Computed values

RaTcO3 (Pm-3m) by r²SCAN → ρ 9.08 g/cm3, energy relative to competing phases 38 meV/atom, E_coh 5.55 eV per atom